LAK predicts that TaAs2 [C2/m] has a formation energy of -0.42 eV per atom.
TPSS predicts that trigonal Ba₂CsKSb₂ [P-3m1] (1 + 1 superlattice) has a formation energy of -0.84 eV per atom.
DFT (LDA) gives orthorhombic SnTi₃ [Pmmn] (remark: doubtful: it includes the strain energy of another functional's geometry) a formation energy of -0.33 eV per atom.
MACE-MPA-0 (machine-learned potential) predicts that rhombohedral Al₃CoNi₂PtRu [R3m] (1 + 1 superlattice) has a formation energy of -0.53 eV per atom.
DFT (LDA) gives trigonal Rb₆Se₅Te [P31m] a formation energy of -0.92 eV per atom.
AM05 predicts that Y2Hf4C3N3 [P2/m] (1 + 1 superlattice) (remark: doubtful: it includes the strain energy of another functional's geometry) has a formation energy of -1.46 eV per atom.
DFT-PBEsol predicts that tetragonal Au₃NbZn₂ [P4/mmm] has a formation energy of -0.22 eV per atom.
DFT-r2SCAN predicts that rhombohedral GeRu₂Si [R-3m] (4 + 4 superlattice) has a formation energy of -0.42 eV per atom.
DFT-r2SCAN predicts that TaNbMo8 [P4/n] (2 + 2 superlattice) has a formation energy of -0.09 eV per atom.
DFT-r2SCAN predicts that monoclinic La₂PSe₂TeY₂ [P2/m] (2 + 2 superlattice) has a formation energy of -1.98 eV per atom.
DFT-PBEsol gives trigonal BiHf₃InMnZr₃ [P3] (2 + 2 superlattice) a formation energy of -0.25 eV per atom.
DFT-r2SCAN predicts that tetragonal CoTa₂ [I4/mcm] has a formation energy of -0.19 eV per atom.